First-principles data

## IrP2 [Pbca]
r²SCAN results
density: 9.30 g/cm³
energy above competing phases: 33 meV/atom
cohesive energy: 5.43 eV/atom
measured: IrP2 (arsenopyrite, P21/c): density = 9.25 g/cm³ (298 K)

## BiHf2S [P63/mmc, no. 194]
r²SCAN results
energy of formation: -0.8 eV/atom

## AlF6NOZn [P3, no. 143]
r2SCAN+D3 results
shear modulus: 15 GPa
Young's modulus: 40 GPa

## CuAu-I ordered In0.5Ga0.5As [P-4m2, no. 115]
HSE06 results
theoretical least direct gap: 0.71 eV
measured: In0.5Ga0.5As (alloy, F-43m): band gap = 0.75 eV

## Hf2O6Zr [I41/amd, no. 141]
r2SCAN0 results
remark: without LO-TO splitting
top optical phonon: 671 cm-1

## Mg6VO7 [R-3], start: HSE06
spin-polarised G0W0 from HSE06 results
margin from the conduction edge up to the lowest empty d level by G0W0 from HSE06: 1.98 eV

## Bi3Se6Te [P21/m, no. 11]
r2SCAN+rVV10 results
spin polarisation of the current, negative for the minority spin: 0.00 %
root-mean-square Fermi velocity: 8.64 10⁵ m/s
lowest plasma frequency of any direction: 0.16 eV
resistivity times mean free path: 134.2 10⁻¹⁶ Ω m²
resistivity times mean free path, along the best axis: 45.3 10⁻¹⁶ Ω m²
plasma frequency along a: 0.25 eV

## BiCuPbTe3 [Pnma, no. 62]
r2SCAN, harmonic results
lowest optical phonon at Γ (negative if imaginary) by r2SCAN: 9 cm⁻¹
highest phonon at Γ without the LO shift by r2SCAN: 157 cm⁻¹
lowest phonon among the waves that double the cell (negative if imaginary) by r2SCAN: 5 cm⁻¹
top of the phonon spectrum by r2SCAN: 158 cm⁻¹

## Rh2Si [Fm-3m, no. 225], spin-orbit: if heavy
phonons alone in r2SCAN, at 300 K results
phonon-limited resistivity at 300 K: 6.58 μΩ cm
mean free path of electrons at 300 K in r2SCAN, with any correction for spin-orbit coupling: 10.2 nm

## TaON [C2/m]
r²SCAN results
lattice thermal conductivity along a at 300 K by the Boltzmann equation in r2SCAN: 6.73 W/(m K)
lattice thermal conductivity along b at 300 K by the Boltzmann equation in r2SCAN: 12.30 W/(m K)
lattice thermal conductivity along c at 300 K by the Boltzmann equation in r2SCAN: 6.79 W/(m K)
free path beyond which half of the heat is carried at 300 K by the Boltzmann equation in r2SCAN: 44.6 nm
mean lattice thermal conductivity with one isotope of each element at 300 K by the Boltzmann equation in r2SCAN: 8.63 W/(m K)
share of the heat-carrying phonons' scattering that is by four-phonon collisions at 300 K by the Boltzmann equation in r2SCAN: 7.0 %

## Ni3O8Zn2 [P63mc, no. 186]
r2SCAN+U+rVV10 results
net moment: 0.0 μB/atom

## Sr4BiSbTe [I212121]
HSE06 results
theoretical least direct gap: 1.83 eV